compound & symmetry & case & theory & minimum acoustic wave modulus ρv_min² (15% strain in tension) [GPa] \\
\hline
LiF & #225 & under uniaxial tension along [111], all other stress components relaxed & r2SCAN meta-GGA & 3.7 \\